DFT results

Q: What does r2SCAN+rVV10 give for LuInN2 (space group R-3m)?
A: The K0 is 191 GPa.

Task: estimate the r2SCAN+U result for CrVWO6 (space group P42nm).
Answer: K0 228 GPa

Q: What does DFT-PBEsol give for TiPt4Zn2Al (space group P4/mmm)?
A: The K0 is 212 GPa.

Task: estimate the DFT-r2SCAN result for Ca6Ti3Ta5N14 (space group P-3m1).
Answer: K0 220 GPa

Q: What does DFT-r2SCAN give for Si15C16P (space group I-43m)?
A: The K0 is 229 GPa.

Task: estimate the r2SCAN+rVV10 result for LiAgCuAlSe4 (space group I-4).
Answer: K0 52 GPa

Task: estimate the DFT-r2SCAN result for PaMnC2 (space group P4/nmm).
Answer: K0 229 GPa

Q: What does DFT-PBEsol give for ZrRhAs (space group F-43m)?
A: The K0 is 163 GPa.

Task: estimate the r2SCAN+rVV10 result for NaAsSeS (space group Pm).
Answer: K0 28 GPa

Q: What does DFT-r2SCAN give for HfTi5N4 (space group C2/m)?
A: The K0 is 216 GPa.

Task: estimate the r2SCAN+U result for K15NaNi8O16 (space group Cm).
Answer: K0 35 GPa

Task: estimate the DFT-r2SCAN result for Ti4Be5Si3 (space group Amm2).
Answer: K0 152 GPa

Task: estimate the DFT-r2SCAN result for Ba2BiCdO6 (space group Fm-3m).
Answer: K0 111 GPa

Q: What does DFT-r2SCAN give for LiSiC (space group P-3m1)?
A: The K0 is 63 GPa.

Q: What does DFT-r2SCAN give for Mg2BeN2 (space group I4/mmm)?
A: The K0 is 99 GPa.

Q: What does r2SCAN+U give for WOF3 (space group P212121)?
A: The K0 is 37 GPa.

Q: What does r2SCAN+rVV10 give for Pb3CdS4 (space group Pm-3m)?
A: The K0 is 63 GPa.

Task: estimate the r2SCAN+rVV10 result for Lu2AgAsTe2 (space group R-3m).
Answer: K0 66 GPa

Q: What does r2SCAN+rVV10 give for La3Au3Bi4 (space group I-43d)?
A: The K0 is 74 GPa.

Task: estimate the r2SCAN+rVV10 result for RbZnBrCl2 (space group Pnma).
Answer: K0 18 GPa

Q: What does DFT-PBEsol give for Li4B3C5 (space group Pmm2)?
A: The K0 is 169 GPa.

Task: estimate the DFT-r2SCAN result for YHfONTe (space group P-3m1).
Answer: K0 126 GPa

Task: estimate the r2SCAN+U result for Tl2CuO4 (space group I41/a).
Answer: K0 80 GPa

Task: estimate the DFT-r2SCAN result for BaTcO3 (space group Pm-3m).
Answer: K0 183 GPa

Q: What does r2SCAN+U give for FeTeO3 (space group Pnma)?
A: The K0 is 77 GPa.

Q: What does DFT-r2SCAN give for Sc4Mo5C9 (space group P-6m2)?
A: The K0 is 264 GPa.

Q: What does r2SCAN+rVV10 give for CdBi6 (space group R-3)?
A: The K0 is 44 GPa.

Task: estimate the DFT-r2SCAN result for KFe2P2 (space group I4/mmm).
Answer: K0 41 GPa

Q: What does r2SCAN+rVV10 give for Ba3PdO4 (space group Pmmm)?
A: The K0 is 94 GPa.

Task: estimate the DFT-r2SCAN result for TbPdSn (space group Pnma).
Answer: K0 101 GPa

Task: estimate the DFT-r2SCAN result for HgZnAsCl (space group Pna21).
Answer: K0 11 GPa

Task: estimate the DFT-r2SCAN result for In2GaS4 (space group Fd-3m).
Answer: K0 69 GPa